First-principles data

MACE-MPA-0 (machine-learned potential) predicts that a neutral magnesium vacancy in ordered Mg₀.₂₅Zn₀.₇₅O (Pm, monoclinic) (32-atom cell, from the pure elements) has an E_form of 6.7 eV.

GGA-PBE gives a neutral Co vacancy in Co2ZrSi2 (I4/mmm) (25-atom cell, from the pure elements) (remark: doubtful: it includes the strain energy of another functional's geometry) an E_form of 1.3 eV.

MACE-MPA-0 (machine-learned potential) gives a neutral I vacancy in Ba2OI2 (Ibam) (30-atom cell, from the pure elements) an E_form of 3.0 eV.

GGA-PBE predicts that a neutral O vacancy in BaZnBO3F (P-6) (28-atom cell, from the pure elements) has an E_form of 5.2 eV.

r2SCAN meta-GGA predicts that a neutral native tellurium interstitial in wurtzite cadmium(II) telluride (P6₃mc, hexagonal) (36-atom cell, Cd-rich) has an E_form of 2.9 eV.

GGA-PBE gives a neutral Ni vacancy in NiCO3 (R-3c) (30-atom cell, from the pure elements) (remark: doubtful) an E_form of 2.5 eV.

DFT-LDA gives a neutral indium vacancy (next to 3 As and 3 P) in In₃P₂As (P-3m1, trigonal) (24-atom cell, from the pure elements) (remark: doubtful: it includes the strain energy of another functional's geometry) an E_form of 2.3 eV.

LAK gives a neutral copper vacancy in AgCuAl (P3m1, trigonal) (27-atom cell, from the pure elements) (remark: doubtful: it includes the strain energy of another functional's geometry) an E_form of 0.6 eV.